Calculated properties

Al8P3Sb5 (space group P3m1, trigonal)
functional: r2SCAN meta-GGA
average electron effective mass: 0.24 m₀

sodium hexafluoroaluminate (space group I4/mmm, tetragonal)
functional: DFT-LDA
average electron effective mass: 0.61 m₀

ScLuC3N6 (space group Cm, monoclinic)
functional: DFT (PBEsol)
average electron effective mass: 0.87 m₀

scheelite-type barium tungstate (space group I4_1/a, tetragonal), shear strain of +2.25% between the [001] and [110] directions
functional: r2SCAN meta-GGA
remark: doubtful
average electron effective mass: 1.72 m₀

CdCl3 (space group C2)
functional: HSE06 hybrid DFT
average electron effective mass: 1.65 m₀

N (space group Immm)
functional: LAK
average electron effective mass: 2.21 m₀

alpha-magnesium sesquicarbide
functional: HSE06 hybrid DFT
average electron effective mass: 0.44 m₀

calcium tungstate (space group I4_1/a, tetragonal)
functional: r2SCAN meta-GGA
average electron effective mass: 3.38 m₀

MgGeO3 (space group P21/m), -3% uniaxial strain along [010]
functional: HSE06+D3
average electron effective mass: 0.39 m₀

ZrO2 (space group P42/nmc), +2.25% shear strain between [100] and [001]
functional: DFT (PBEsol)
average electron effective mass: 0.75 m₀

TiHf2S5Se (space group P3m1, trigonal)
functional: r²SCAN+D3(BJ)
remark: doubtful: the gap is so narrow that the bands may be inverted
average electron effective mass: 1.08 m₀

cesium hexafluorostannate (space group Fm-3m, cubic)
functional: r2SCAN meta-GGA
average electron effective mass: 0.71 m₀